H_i near the interfaces of the Hf$_{0.5}$Zr$_{0.5}$O$_2$/SiO$_2$/Si(001) stack (interface 2, first SiO$_2$/Hf$_{0.5}$Zr$_{0.5}$O$_2$ contact, site 2.1 Å inside a-SiO$_2$, coordinated by 1 O at q = +1, by 1 Hf at q = -1) was studied in DFT-r2SCAN (remark: one site in one model; shallow levels aren't counted), where its q for all E$_F$ within the Si band gap equals -1 e.

Within TASK, interstitial O near the interface of Si4O5N2 on Si(001) (0.5 Å into the amorphous Si4O5N2 from interface 1, bonded to 2 Si at charge 0) (remark: one site in one model; shallow levels aren't counted; the defect moves or rebonds away from this site) is found to have a q for all E$_F$ within the Si band gap of 0.00 e.

a Si dangling bond (backed by two O and one Si) with added Cl near the interface of SiO2 on Si(111) (a-SiO$_2$ side of interface 1, d = 1.4 Å) was studied in DFT-HSE06 (remark: one site in one model; shallow levels aren't counted; a lower structure may be missing), where its q for all E$_F$ within the Si band gap equals 0.00 e.

Within TASK, a regular Si atom (as a self-trapping site) near the interface of HfO2/SiO2 on Si(001) (depth 2.5 Å in a-SiO$_2$ from interface 4, the lower face of Si(001), with 4 O nearest neighbours) (remark: one site in one model; shallow levels aren't counted) is found to have a q for all E$_F$ within the Si band gap of 0.00 e.

the N_2O≡Si• dangling bond with added Cl, near the Si$_2$N$_2$O/Si(001) interface (a-Si$_2$N$_2$O side of interface 1, d = 3.5 Å) was studied in DFT-HSE06 (remark: one site in one model; shallow levels aren't counted; a lower structure may be missing), where its q for all E$_F$ within the Si band gap equals 0.00 e.

Within DFT-HSE06, the Si_2O≡Si• dangling bond with added SH, near the HfO$_2$/Si(001) interface (interface 2 (lower Si(001) face in contact with HfO$_2$), 0.6 Å into the Si) (remark: one site in one model; shallow levels aren't counted; a lower structure may be missing; the passivant also bonds to other atoms) is found to have a q for all E$_F$ within the Si band gap of 0.00 e.